Computed values

At the r²SCAN on HSE06 geometries level, Sc substituting for Hf next to N substituting for O (Sc_Hf–N_O) in monoclinic HfO2 (charge -1, spin 1/2, on the O site with 4 Hf at a mean 2.20 Å, about C1 symmetry, nucleus: O with 3 Hf at 2.04 to 2.16 Å, 2.78 Å from the atom with the most spin) (remark: this charge is never the stable one) shows a quadrupole coupling eQVzz/h of ¹⁷O of -0.54 MHz and a net spin on the atom (in its Voronoi cell) of 0.036 electrons.
According to r²SCAN on HSE06 geometries, N substituting for O next to Ca substituting for Y (N_O–Ca_Y) in cubic Y2O3 (charge +1, spin 1/2, on the Y site with 6 O at a mean 2.28 Å, about C1 symmetry, nucleus: O with 4 Y at 2.27 to 2.33 Å, 2.89 Å from the atom with the most spin) has a quadrupole coupling eQVzz/h of ¹⁷O of -1.01 MHz and a net spin on the atom (in its Voronoi cell) of 0.020 electrons.
At the r²SCAN on HSE06 geometries level, C substituting for O next to C substituting for O (C_O–C_O) in beta-Ga2O3 (C2/m, monoclinic) (charge +1, spin 1/2, on the O site with 3 Ga at a mean 1.91 Å and the O site with 3 Ga at a mean 1.91 Å, about Ci symmetry, nucleus: O with 4 Ga at 1.87 to 2.05 Å, 2.8 Å from the atom with the most spin, mean of 2 alike) shows a quadrupole coupling eQVzz/h of ¹⁷O of -1.70 MHz and a net spin on the atom (in its Voronoi cell) of 0.032 electrons.
According to DD-PBE0 on HSE06 geometries, an Al vacancy next to Ga substituting for Al (V_Al–Ga_Al) in α-Al2O3 (charge -1, spin 1, about C1 symmetry, nucleus: O with 4 Al at 1.86 to 2.01 Å, 2.5 Å from the atom with the most spin) (remark: the sign means little, as η is near 1) has a quadrupole coupling eQVzz/h of ¹⁷O of -1.06 MHz.
According to r²SCAN on HSE06 geometries, Os on Zr's site in monoclinic ZrO2 (P21/c) (charge +3, spin 1/2, about C1 symmetry, nucleus: O with 1 Os at 1.84 Å and 2 Zr at 2.33 to 2.34 Å, 1.84 Å from the atom with the most spin) has a quadrupole coupling eQVzz/h of ¹⁷O of -5.63 MHz and a net spin on the atom (in its Voronoi cell) of 0.091 electrons.
At the r²SCAN on HSE06 geometries level, N substituting for O next to B substituting for Mg (N_O–B_Mg) in MgO (Fm-3m, cubic) (charge -1, spin 1/2, about Cs symmetry, nucleus: O with 1 B at 1.50 Å and 5 Mg at 2.10 to 2.35 Å, 1.5 Å from the atom with the most spin) (remark: this charge is never the stable one) shows a quadrupole coupling eQVzz/h of ¹⁷O of -3.85 MHz and a net spin on the atom (in its Voronoi cell) of 0.055 electrons.
At the r²SCAN on HSE06 geometries level, La substituting for Zr next to F substituting for O (La_Zr–F_O) in zircon-type ZrSiO4 (charge -1, spin 1/2, about Cs symmetry, nucleus: O with 1 Si at 1.60 Å and 2 Zr at 2.14 to 2.21 Å, 2.14 Å from the atom with the most spin) (remark: this charge is never the stable one; the sign means little, as η is near 1) shows a quadrupole coupling eQVzz/h of ¹⁷O of -2.57 MHz.
At the r²SCAN on HSE06 geometries level, Pd substituting for Sn (Pd_Sn) in tetragonal rutile SnO2 (charge -1, spin 1/2, about C2h symmetry, nucleus: O with 2 Sn at 1.99 to 2.00 Å and 1 Pd at 2.19 Å, 2.19 Å from the atom with the most spin, mean of 2 alike) shows a quadrupole coupling eQVzz/h of ¹⁷O of 6.44 MHz and a net spin on the atom (in its Voronoi cell) of 0.128 electrons.
At the r²SCAN on HSE06 geometries level, Ti substituting for Hf next to C substituting for O (Ti_Hf–C_O) in ordered Hf0.5Zr0.5O2 (Pc, monoclinic) (polar orthorhombic phase, Hf and Zr in alternate (001) planes, charge -1, spin 1/2, on the O site with 2 Hf and 1 Zr at a mean 2.11 Å, about C1 symmetry, nucleus: O with 2 Hf at 2.04 to 2.15 Å and 1 Zr at 2.15 Å, 2.72 Å from the atom with the most spin) (remark: this charge is never the stable one) shows a quadrupole coupling eQVzz/h of ¹⁷O of 1.49 MHz and a net spin on the atom (in its Voronoi cell) of 0.043 electrons.
According to r²SCAN on HSE06 geometries, Sn on In's site next to interstitial O in bixbyite In2O3 (Ia-3) (charge 0, spin 1/2, on the In site with 6 O at a mean 2.19 Å, about C1 symmetry, nucleus: O with 1 Sn at 2.04 Å, 1 In at 2.11 Å and 1 O at 2.14 Å, part of the defect and with the most spin) (remark: this charge is never the stable one) has a quadrupole coupling eQVzz/h of ¹⁷O of -9.55 MHz and a net spin on the atom (in its Voronoi cell) of 0.568 electrons.
According to r²SCAN on HSE06 geometries, Si on the Hf site next to La substituting for Hf (Si_Hf–La_Hf) in zircon-type HfSiO4 (charge -2, spin 1/2, about C1 symmetry, nucleus: O with 1 Si at 1.59 Å and 1 Hf at 2.09 Å, 2.66 Å from the atom with the most spin) has a quadrupole coupling eQVzz/h of ¹⁷O of -2.51 MHz and a net spin on the atom (in its Voronoi cell) of 0.061 electrons.
According to r²SCAN on HSE06 geometries, Ir substituting for Ti (Ir_Ti) in rutile TiO2 (charge +2, spin 3/2, about D2h symmetry, nucleus: O with 3 Ti at 1.93 to 2.00 Å, 4.56 Å from the atom with the most spin, mean of 8 alike) (remark: the sign means little, as η is near 1) has a quadrupole coupling eQVzz/h of ¹⁷O of -1.20 MHz.